LaP5Y4 (#71)
functional: r2SCAN meta-GGA
colour CIELAB (L*): 65
colour CIELAB (a*): 2
colour CIELAB (b*): 0.00
colour CIELAB (C*): 2

PdCu6Au (P4/mmm)
functional: r2SCAN meta-GGA
colour CIELAB (L*): 85
colour CIELAB (a*): 2
colour CIELAB (b*): 8
colour CIELAB (C*): 8

Ca8CuGa2 (#12)
functional: r2SCAN meta-GGA
colour CIELAB (L*): 78
colour CIELAB (a*): 0.00
colour CIELAB (b*): -1
colour CIELAB (C*): 1

Ag2As4Sr3 (#12)
functional: r2SCAN+rVV10
colour CIELAB (L*): 70
colour CIELAB (a*): -1
colour CIELAB (b*): -1
colour CIELAB (C*): 2

MnAl5 (P-62m)
functional: r2SCAN meta-GGA
colour CIELAB (L*): 88
colour CIELAB (a*): 1
colour CIELAB (b*): 1
colour CIELAB (C*): 1

SrZn2GaAl (I4mm)
functional: r2SCAN meta-GGA
colour CIELAB (L*): 78
colour CIELAB (a*): -7
colour CIELAB (b*): 2
colour CIELAB (C*): 7

Br3Cl2NY4 (#12)
functional: r2SCAN+rVV10
colour CIELAB (L*): 65
colour CIELAB (a*): -4
colour CIELAB (b*): -1
colour CIELAB (C*): 4

AuCa2NRu (#123)
functional: r2SCAN meta-GGA
colour CIELAB (L*): 81
colour CIELAB (a*): -1
colour CIELAB (b*): 6
colour CIELAB (C*): 6